Simulation summary

We ran r²SCAN+SOC on Zr2Ti3N5 [Immm] and found that its electronic density of states near the Fermi level (within about 0.4 eV) is 0.421 states/eV per atom.
We ran rMS-RPBEl on ZnBa2 [No. 139] and found that its electronic density of states near the Fermi level (within about 0.4 eV) is 0.963 states/eV per atom.
We ran r²SCAN+rVV10 on a Co atom occupying a Pt lattice site in Zn3Pt [No. 221] (1/8 substitution) and found that its electronic density of states near the Fermi level (within about 0.4 eV) is 0.336 states/eV per atom.
When SnZr4S8 [No. 166] is calculated with HSE06, the electronic density of states near the Fermi level (within about 0.4 eV) is 0.321 states/eV per atom.